Computed values

With transition-state theory on r2SCAN+rVV10, we obtain for the reaction O-H* + Ru(PhEt)(Et-chd) → O-Ru(PhEt)(Et-chd·H)* (Ru(PhEt)(Et-chd) = (1-ethyl-1,4-cyclohexadiene)(ethylbenzene)ruthenium) on methylated amorphous SiO2 with 2.8 Si-CH3/nm² and 1.4 OH/nm² (model of SiOCH) (in-plane cell area 1.45 nm², pressure of the gas 10 Pa) (remark: this method missed its lab check on sticking probabilities; a lower path may exist; one patch of a glass that a learned potential made; the slab may have a lower form; with estimated vibrations) a log10 of the pre-exponential factor for the reaction from the adsorbed state in s⁻¹ at 250 °C of 12.0 and a log10(k/s⁻¹) from the adsorbed state at 250 °C of -0.9.
Calculations on Al/Ta co-substituted Hf0.5Zr0.5O2 (monoclinic, P21/c) with cation fractions of 6.25% and 6.25%, respectively (unstressed, disorder represented by a single Hf14Zr14Al2Ta2O64 quasirandom cell) with LDA (remark: not checked against measurements) yield a shortest edge length of the pseudo-cubic unit cell of 5.040 Å, a second-longest pseudocubic lattice parameter of 5.109 Å and a length of the longest pseudocubic cell edge of 5.227 Å.
With LAK on r2SCAN geometries, we obtain for an H atom (neighbours Zn at 1.72 Å (which has 4 O), Zn at 1.89 Å (5 O); nearest O at 2.04 and 2.38 Å) with the most spin in its sphere at interstitial H (charge 0; as H on metal; nearest metals Zn at 1.7 Å, Zn at 1.9 Å, Zn at 2.7 Å, In at 3.0 Å and Zn at 3.1 Å) in a-In–Ga–Zn–O with cation ratio In:Ga:Zn = 3:1:2 (remark: a learned potential made the glass; the structure isn't a minimum in HSE06; this form is never the stable one in HSE06) a one-third of the trace of the ¹H hyperfine tensor of 834 MHz, a principal ¹H hyperfine coupling constant of least magnitude of 831 MHz, a principal hyperfine parameter Aii of ¹H (second largest in magnitude) of 833 MHz and an A_max(¹H) (hyperfine principal value of largest magnitude) of 838 MHz.
With HISS + one-dimensional multiphonon theory with HSE06 coupling, we obtain for an interstitial Ti atom in 4H-silicon carbide (spin-polarized, total moment 3 μB at charge state +1 and 2 μB at charge state 0) (remark: the spin is unsure; from an extrapolated curve; such values missed their lab check badly, and real capture can be far faster) a direct multiphonon electron capture cross-section at 300 K, charge state +1 of 1.5e-14 cm².